LAK on r2SCAN geometries run on amorphous In-Zn oxide (In:Zn = 1:1), Zn atom (neighbours O at 1.94, 1.94, 2.03, 2.25 and 2.27 Å; nearest metal Zn at 2.94 Å; 2.42 Å from the defect) at interstitial H (charge +1; as a hydroxyl; nearest metals Zn at 2.4 Å, In at 2.5 Å, Zn at 2.6 Å, In at 2.6 Å and In at 2.7 Å) (remark: such values missed their lab check; a learned potential made the glass) finished: ⁶⁷Zn quadrupolar coupling constant C_Q = -23.1 MHz, quadrupolar asymmetry parameter ηQ = 0.79